According to r2SCAN, Al4GaP5 (I-4) has a formation energy from the elements of -0.70 eV atom⁻¹.